Task: estimate the DFT (r2SCAN) result for hexagonal perovskite Ba5Nb4O15.
Answer: band edge's slope at 300 K (valence edge at a fixed lattice) 0.32 meV/K, band edge's zero point shift (valence edge at a fixed lattice) 296 meV and band edge's shift at 300 K (valence edge at a fixed lattice) 346 meV

Task: estimate the DFT (r2SCAN) result for α-YSF [P4/nmm, No. 129].
Answer: band edge's slope at 300 K (valence edge at a fixed lattice) 0.28 meV/K, band edge's zero point shift (valence edge at a fixed lattice) 109 meV and band edge's shift at 300 K (valence edge at a fixed lattice) 155 meV